{"formula": "Mg3HfZr2Ir3In3", "sg": "Imm2", "xc": "B3PW91", "remark": "doubtful: it includes the strain energy of another functional's geometry", "energy of mixing from MgZrIrIn and MgHfIrIn in the F-43m structure [meV/atom]": -0.492}